First-principles data

Formula & Space group & Method & Bulk modulus [GPa] \\
\hline
Cd$_3$ZnSSe$_2$Te & P1, triclinic & r2SCAN meta-GGA & 53 \\
ZnCd$_3$S$_2$Te$_2$ & R3m, rhombohedral & GGA-PBEsol & 52 \\
CuPdPO & P4/nmm, tetragonal & MACE-MPA-0 (machine-learned potential) & 97 \\
Mg$_4$SrBa$_3$ & Im$\bar{3}$m, cubic & HSEsol & 18 \\